At the r2SCAN level, a neutral As-on-Sb antisite in Cs4Au2AsSb (Amm2) (32-atom cell, from the pure elements) shows an E<sub>form</sub> of 0.10 eV.